First-principles data

## a-Al<sub>2</sub>O<sub>3</sub> with an OH site density of 7.2 sites/nm², reaction O-H* + GaMe3 → O-GaMe2* + CH4 (GaMe3 = trimethylgallium) at a full inhibitor layer of aniline (bound by aniline + OH* → C6H6N* + H2O; 4.5 per nm²), less one molecule per cell,, lateral cell area: 1.11 nm²
rev-vdW-DF2//r²SCAN+rVV10 results
remark: not checked against measurements; a higher saddle may lie on the way; one patch of a glass that a learned potential made; the slab has a lower form
transition-state energy relative to the separated reactants: 0.51 eV
surface reaction barrier starting from the adsorbed state: 1.28 eV
E<sub>TS</sub>(inhibited) − E<sub>TS</sub>(uninhibited), each at its best site: 1.18 eV

## aluminium (Al) [Fm-3m], relaxed (111)[11-2] shear, constant hydrostatic P = 8 GPa, stress and strain measured from the pressurized state
DFT-r2SCAN results
minimum eigenvalue of the acoustic tensor at 10.5% shear strain: 19.3 GPa
minimum eigenvalue of the acoustic tensor at 14% shear strain: 9.9 GPa